{"formula": "amorphous gallium zinc oxide with an atomic Ga:Zn ratio of 1:1", "case": "O atom (bonded to 1 Ga and 3 Zn; 2.82 Å from the defect) at interstitial H (charge -1; as H on metal; nearest metals Zn at 1.6 Å, Zn at 2.0 Å, Zn at 3.2 Å, Ga at 3.2 Å and Zn at 3.5 Å)", "xc": "LAK on r2SCAN geometries", "remark": "such values missed their lab check; a learned potential made the glass; usually not the lowest form at this charge", "C_Q (e²qQ/h) of ¹⁷O [MHz]": -3.74}